Simulation summary

LC-ωPBE-D3(BJ)/SMD//B3LYP-D4 gives the oxidation of GeH(SiH3)2-SiH3 (cluster model of SiGe) at the Ge-Si bond by CH₃CO₃H in the presence of HF in water (concerted oxidation pathway, 3 extra explicit waters, 1 mol L⁻¹ pre-associated etchant) (remark: this method missed its lab check; ωB97M-V's barriers for Ge and SiGe are far above those from measured etch rates) a Gibbs free energy barrier at 25 °C (largest rise from the reactants or any preceding minimum) of 132.6 kJ/mol and a log10 of the pseudo-first-order Eyring rate constant per bond in s⁻¹ at 25 °C and 1 mol/L preassociated etchant of -10.4.
harmonic transition-state theory on RPBE//rev-vdW-DF2 predicts that MoCl5* → MoCl4* + Cl* over Si-terminated Mo3Si(110) in the presence of 5.9 CH3 per nm² (surface cell area 1.35 nm²) (remark: the layer rearranges into a higher form than its reference, and a lower one may exist; may be too fast, as any rise to the separated fragments isn't counted) has a log10 of the reactive sticking coefficient at 300 °C, neglecting site blocking by the layer of -19.1.